First-principles data

When C6H16Ag2Br4N2 (space group P2_1/c, no. 14) is calculated with r2SCAN+rVV10, the mean Bader basin volume (Ag) is 22.4 Å³, the mean Bader basin volume (C) is 8.1 Å³, the mean Bader basin volume (N) is 10.1 Å³, the mean Bader basin volume (H) is 5.4 Å³ and the mean Bader basin volume (Br) is 36.9 Å³.